Calculated properties

[PBE0-D3(BJ)//ωB97X-D3(BJ)] gas-phase dissociative electron attachment e⁻ + La(NMe2)3 → La(NMe2)2⁻ + NMe2 (remark: not checked against measurements): thermodynamic energy threshold E_thr at 0 K = 2.73 eV
[B2GP-PLYP-D3(BJ)//ωB97X-D3(BJ)] gas-phase dissociative electron attachment e⁻ + Se(NHMe)(NEtMe) → Se(NEtMe) + NHMe⁻ (remark: not checked against measurements): thermodynamic energy threshold E_thr at 0 K = 1.59 eV